First-principles data

Formula  Case  Theory  Remark  C_Q (e²qQ/h) of ¹⁷O [MHz]
InGaZnO4 (amorphous)  O atom (bonded to 3 Ga and 1 Zn; 2.63 Å from the defect) at interstitial H (charge -1; as a hydroxyl; nearest metals Ga at 2.3 Å, Ga at 2.4 Å, Zn at 2.4 Å, In at 2.6 Å and Zn at 2.7 Å)  LAK on r²SCAN geometries  such values missed their lab check; a learned potential made the glass; it may ionize in a larger cell; metals trap two of the electrons, and in HSE06 such forms are almost never as stable as charge +1; includes a lasting rearrangement of the glass  3.71